Formula & Case & Method & Shortest bond from adsorbate C to surface W [Å] & Shortest bond from adsorbate O to surface W [Å] & Largest change in C-O bond length on adsorption [Å] & Largest change in Ru-C bond length on adsorption [Å] & Largest change in C-C bond length on adsorption [Å] \\
\hline
RuCpEt(CO)2 adsorbed on W(110), with half a layer of O in threefold hollows (2×1) & coverage 0.88 per nm², intact & r2SCAN+rVV10 & 2.26 & 2.17 & 0.159 & 0.063 & -0.019 \\